Computed values

| Crystal | System | Functional | Remark | Result |
|---|---|---|---|---|
| gaseous CoCl2(SMe2) | name: dichloro(dimethyl sulfide)cobalt | binary-encounter-Bethe (BEB) theory on Hartree-Fock orbitals with an ωB97M-V threshold | not checked against measurements; Hartree-Fock's electronic state may differ from DFT's | Maxwellian electron-impact ionization rate coefficient at T_e = 2 eV 3.5e-16 m³/s; Maxwellian electron-impact ionization rate coefficient at T_e = 3 eV 3.2e-15 m³/s; Maxwellian electron-impact ionization rate coefficient at T_e = 5 eV 2.2e-14 m³/s; Maxwellian electron-impact ionization rate coefficient at T_e = 10 eV 1.2e-13 m³/s |
| layered hexagonal Al0.75Sc0.25N alloyed with Ga (16.7% of the cation sublattice), flat layers imposed | in-plane lattice fixed to that of wurtzite (0001) at 0% biaxial strain, one Al28Sc12Ga8N48 special quasirandom structure | r2SCAN+rVV10 | not checked against measurements | relative energy with respect to the wurtzite film 331.4 meV per formula unit |
| CF3⁻ formation from Zr(CF3)Cl3 by gas-phase DEA with loss of neutral ZrCl3 | - | B2GP-PLYP-D3(BJ)//ωB97X-D3(BJ) | not checked against measurements | thermochemical onset at 0 K 1.13 eV |
| Y-Ta co-doped m-ZrO2 (P21/c), 6.25 cat% Y and 6.25 cat% Ta | lattice-matched to the polar phase's (001) plane under +2% biaxial strain, own minimum-energy orientation, cation disorder from a single Zr28Y2Ta2O64 SQS | r2SCAN | not checked against measurements | relative energy with respect to the ferroelectric Pca2_1 film -74.4 meV per formula unit |